First-principles data

We ran a collision-limit estimate on PBE0-D3(BJ) on the gas-phase reaction TeI2 → TeI + I (remark: not checked against measurements; spin-orbit coupling is treated only roughly) and found that its log10 of an upper bound on the high-pressure rate constant in s⁻¹ (200 °C) is -1.3, its log10 of an upper bound on the high-pressure rate constant in s⁻¹ (300 °C) is 1.6 and its log10 of an upper bound on the high-pressure rate constant in s⁻¹ (400 °C) is 3.7. We ran a collision-limit estimate on ωB97M(2)//PBE0-D3(BJ) on the gas-phase reaction Zn(SiH3)Cl → Zn(SiH3) + Cl (remark: not checked against measurements) and found that its log10 of an upper bound on the high-pressure rate constant in s⁻¹ (200 °C) is -32.7, its log10 of an upper bound on the high-pressure rate constant in s⁻¹ (300 °C) is -24.0 and its log10 of an upper bound on the high-pressure rate constant in s⁻¹ (400 °C) is -17.9.